PdCaSr$_2$Ba in P4/mmm, no. 123 was studied in r2SCAN, where its phonon-limited basal-plane resistivity at room temperature equals 36.73 μΩ·cm, its c-axis ρ$_e$-ph at room temperature equals 23.97 μΩ·cm, its electron-phonon interaction constant lambda equals 0.163 and its electron mean free path (EMFP) at room temperature equals 10.62 nm.

Within PBEsol, ZrNiSi4 in R-3m (remark: without LO-TO splitting) is found to have a maximum zone-center phonon frequency (no LO-TO splitting) of 418 cm^-1.